## WNb2Mo3 in P4/mmm
PET-OMAD-S (machine-learned potential) results
formation energy: -0.1 eV/atom

## Ti3Ru in Cmcm
optB88-vdW results
formation energy: -0.4 eV/atom